ordered GaTe0.5S0.5 in R3m, 2D sheet, 1L nanosheet by r2SCAN+D3(BJ) → hole mass (harmonic mean over directions) 0.186 m_e
Mn2CuSn in Ama2, (100) surface, 8.6 Å film by rev-vdW-DF2 (remark: doubtful: it includes the strain energy of another functional's geometry) → surface energy 1.43 J/m2
YSc2AlN4 in P2/m, Hf_Sc (site 2 of 2), sublattice concentration 1/8 by GGA-PBE (remark: doubtful: the cells may differ in a second way, such as a distortion that only some of them made, so their differences needn't come from the stated change) → computed widest gap near the Fermi level 0.359 eV
Nb4TiN5(110) in I4/mmm, 6.6 Å thick film by PET-MAD-S 1.6 (machine-learned potential) → surface energy 1.22 J/m2
ordered Cs0.5Rb0.5NaBeF4 in P3 by MS2 (remark: doubtful) → hole mass (harmonic mean over directions) 8.673 m_e
CsCdBr3(10-10) in P6_3/mmc, 6.6 Å thick film by r²SCAN → electron affinity 2.16 eV
Zr2GaBi in Amm2 by PET-OMAD-S (machine-learned potential) → bulk modulus 100 GPa
ordered Ba0.5Ca0.5TiO3 in Amm2, F_O (3-fold site), sublattice concentration 1/18 by GGA-PBEsol → lattice constant a 7.836 Å, lattice constant b 5.537 Å, lattice constant c 5.539 Å, mean distance from the doped site to its 2 nearest neighbours 1.997 Å, change in volume per atom -0.752 %
Ni2PdSb4(001) in C2/m, 15.9 Å thick film by GGA-PBEsol → mean distance to the nearest neighbour 2.573 Å, distance between the film's outermost nuclei 14.10 Å, shortest distance between two atoms 2.428 Å
PdNi2 in P-3m1 by MACE-MPA-0 (machine-learned potential) (remark: without LO-TO splitting) → highest zone-center phonon 257 cm-1
ordered BiSbSe0.5Te2.5 in P1, Bi_Sb× (next to 1 Se and 5 Te), 30 atoms per supercell by r2SCAN+D3(BJ) → mean outward shift of the defect site's first shell of neighbours 0.052 Å, largest shift of a host atom 0.094 Å
L10 TiGa by GGA-PBE → density of states within about 0.2 eV of the Fermi level 0.698 states/eV per atom, mean Fermi velocity 4.250 10⁵ m/s
K2SbNbO6 in Fm-3m by r²SCAN (remark: doubtful: it includes the strain energy of another functional's geometry) → formation energy -2.28 eV/atom
TaMo in R-3m, v_Mo× (next to 6 Mo and 2 Ta), Ta-rich environment, 32 atoms per supercell by optB86b-vdW (remark: doubtful: it includes the strain energy of another functional's geometry) → formation energy 4.07 eV
VCoCuAl(110) in P4mm, 5.9 Å thick film by GGA-PBE → magnetic moment 0.00 μB/atom
ordered ZrSn0.5Ge0.5O4 in I-42m by GGA-PBEsol → formation energy -2.59 eV/atom